Calculated properties

(11-20)-oriented SrPtZn surface in P-6m2, 8.6 Å film
functional: PBEsol
remark: doubtful
DOS within ~0.2 eV of EF: 0.442 states/eV per atom

(110)-oriented RuPdAs surface in F-43m, 12.1 Å film
functional: LDA
DOS within ~0.2 eV of EF: 0.700 states/eV per atom

(110)-oriented InSn surface in I41/amd, 8.6 Å film
functional: WC
remark: doubtful
DOS within ~0.2 eV of EF: 0.510 states/eV per atom

TaWC2, (11-20) film, about 7 Å thick
functional: r²SCAN
DOS within ~0.2 eV of EF: 0.498 states/eV per atom

(101)-oriented Nb2Pd surface in I4/mcm, 4.0 Å film
functional: BEEF-vdW
DOS within ~0.2 eV of EF: 0.934 states/eV per atom

(001)-oriented HfPdAu2 surface in Pmmn, 10.0 Å film
functional: HISS
DOS within ~0.2 eV of EF: 0.407 states/eV per atom

Zr6VGa2 in P-62m
functional: PBEsol
DOS within ~0.2 eV of EF: 1.018 states/eV per atom
G_Hill: 38.91 GPa
VRH-averaged elastic modulus E: 104.5 GPa
elastic stiffness constant C11: 174.2 GPa
elastic stiffness constant C12: 72.51 GPa
elastic stiffness constant C13: 98.37 GPa

Y5RuCu4, (110) film, about 7 Å thick, with Ag for the outermost Cu
functional: optPBE-vdW
DOS within ~0.2 eV of EF: 0.894 states/eV per atom

Ti2Al, (010) film, about 9 Å thick, with In for the outermost Al
functional: PBEsol
DOS within ~0.2 eV of EF: 1.237 states/eV per atom
spin polarization P close to the Fermi level: 1.58 %
largest local magnetic moment (spin contribution): 0.252 Bohr magnetons

NbMoGe4 in C2/m
functional: SCAN+rVV10
DOS within ~0.2 eV of EF: 0.298 states/eV per atom

(100)-oriented Ta5Pt surface in C2/m, 14.4 Å film
functional: SG4
DOS within ~0.2 eV of EF: 1.004 states/eV per atom

HfNbN2 in Pbcm, (100) surface, 12.2 Å film
functional: r2SCAN+SOC
DOS within ~0.2 eV of EF: 0.420 states/eV per atom

CrPd4Au4 in I4/mmm, (110) surface, 11.9 Å film
functional: HSEsol
remark: not the ground state
DOS within ~0.2 eV of EF: 0.252 states/eV per atom
spin polarization P close to the Fermi level: 2.27 %
largest local magnetic moment (spin contribution): 3.634 Bohr magnetons

(11-20)-oriented Pt4Cu3Al3 surface in P3m1, 6.2 Å film
functional: WC
remark: doubtful
DOS within ~0.2 eV of EF: 0.393 states/eV per atom

HfVAu4 in P4/mmm, (110) surface, 9.8 Å film
functional: PBEsol
DOS within ~0.2 eV of EF: 0.684 states/eV per atom
spin polarization P close to the Fermi level: 28.43 %
largest local magnetic moment (spin contribution): 1.868 Bohr magnetons

Rb2TcCl2Br4 in I4/mmm
functional: optB86b-vdW
DOS within ~0.2 eV of EF: 1.366 states/eV per atom

(100)-oriented FeCoPt2 surface in I4/mmm, 9.4 Å film
functional: PBEsol
DOS within ~0.2 eV of EF: 0.926 states/eV per atom
spin polarization P close to the Fermi level: -59.69 %
largest local magnetic moment (spin contribution): 3.193 Bohr magnetons

MoIr, (110) film, about 10 Å thick ({100} on the underlying cubic axes), with Cu for the outermost Ir
functional: r²SCAN
DOS within ~0.2 eV of EF: 0.822 states/eV per atom

Ta2W3, (001) film, about 8 Å thick ({100} on the underlying cubic axes)
functional: LDA+SOC
DOS within ~0.2 eV of EF: 1.168 states/eV per atom

Fe3Pt2Ni in P4/mmm
functional: HSE06
DOS within ~0.2 eV of EF: 0.505 states/eV per atom
spin polarization P close to the Fermi level: -59.43 %
largest local magnetic moment (spin contribution): 3.462 Bohr magnetons

ordered MoSe1.5Te0.5 in Pm
functional: rVV10
DOS within ~0.2 eV of EF: 0.272 states/eV per atom
G_Hill: 24.50 GPa
VRH-averaged elastic modulus E: 62.20 GPa
ν_VRH: 0.269

Ni5GaSe2 in I4/mmm, sheet, 1 layer
functional: optB86b-vdW
DOS within ~0.2 eV of EF: 0.486 states/eV per atom

(010)-oriented ScCoP surface in Pnma, 9.3 Å film
functional: HISS
DOS within ~0.2 eV of EF: 0.235 states/eV per atom

KPtF6, (11-20) film, about 7 Å thick, with N for the outermost F
functional: PBEsol
DOS within ~0.2 eV of EF: 0.508 states/eV per atom